Calculated properties

Task: estimate the r²SCAN+rVV10 result for F-substituted anatase TiO2(101), with 1.7 O/nm² of the initially bare surface replaced by 2 F per O (1.16 nm² surface cell) (remark: from a provisional projection).
Answer: mean F-Ti ICOHP for added F bonded to 2 Ti -3.23 eV and mean F-Ti bond order (ICOBI) for added F bonded to 2 Ti 0.39